Task: estimate the r2SCAN (on a learned potential's structures, which DFT didn't relax again where its forces were small, with any size correction from that potential's own relaxations) result for WO3 (No. 14) (remark: here with no correction for the supercell's size).
Answer: 3D O vacancy migration barrier 0.90 eV

Q: What does r2SCAN+U (on a learned potential's structures, which DFT didn't relax again where its forces were small, with any size correction from that potential's own relaxations) give for ferrous pseudobrookite (FeTi2O5) (remark: here with no correction for the supercell's size)?
A: The 3D O vacancy migration barrier is 1.12 eV.

Q: What does r2SCAN (on a learned potential's structures, which DFT didn't relax again where its forces were small, with any size correction from that potential's own relaxations) give for Gd3YO6 (No. 148)?
A: The 3D O vacancy migration barrier is 0.96 eV.

Task: estimate the r2SCAN (on a learned potential's structures, which DFT didn't relax again where its forces were small, with any size correction from that potential's own relaxations) result for LuZnFeO4 (No. 160) (ion: O, by: vacancy, directions: 3) (remark: here with no correction for the supercell's size).
Answer: 3D O vacancy migration barrier 2.36 eV